Computed values

| compound | space group | system | functional | remark | IP [eV] |
|---|---|---|---|---|---|
| PdCs2H4 | P4_2/mnm | (100) surface plane, d_slab = 15.3 Å | rSCAN | - | 4.24 |
| InSbS3 | C2/m | isolated sheet, number of layers: 1 | r2SCAN+D3(BJ) | - | 6.02 |
| FrRb2Br3 | P-3m1 | (10-10) surface, 17.1 Å film | DFT (PBEsol) | - | 4.81 |
| rutile MgF2 | P42/mnm | (100) surface, 13.9 Å film | DFT (LDA) | - | 9.40 |
| PtRb2H6 | Fm-3m | (110) surface plane, d_slab = 6.0 Å | rVV10 | - | 5.49 |
| SbTeCl | P3m1 | sheet, 3 layers | PBEsol+D3(BJ) | doubtful | 6.51 |
| MgCaSrP2 | - | slab cut parallel to the (110) plane, ~8 Å thick, indexed on the ordered crystal's axes, outermost Ca replaced by Cd | DFT (PBEsol) | - | 3.89 |
| AcLi2BS4 | I-42m | (100) surface plane, d_slab = 15.8 Å | MS0 | - | 6.25 |
| CdAt2 | P-3m1 | isolated sheet, 3L | DFT (LDA) | - | 6.06 |
| cesium calcium tribromide | Cmcm | (100) surface plane, d_slab = 4.3 Å | vdW-DF3-opt1 | - | 7.00 |
| Cd4HgS2Se3 | R3m | (11-20) surface, 6.4 Å film | hybrid DFT (HSE06) | - | 6.17 |
| RhCa2F8 | C2/m | (001) surface plane, d_slab = 8.5 Å | HSE12s | doubtful: this k-mesh is coarse for a metal | 8.51 |